{"compound": "Sn3V3P8", "space_group": "P-6", "system": "at 1 GPa", "method": "PBE", "density of states within about 0.4 eV of the Fermi level [states/eV per atom]": 0.571, "spin polarisation near the Fermi level [%]": 21.24, "largest spin moment on one atom [μB]": 0.747}